DFT results

r²SCAN gives nitrogen grain-boundary diffusion along the CSL Σ5 (310)[001] symmetric tilt boundary in face-centred cubic rhodium (remark: this method missed its lab check) a relative energy of interstitial N, referenced to the most stable N state there of 0.00 eV.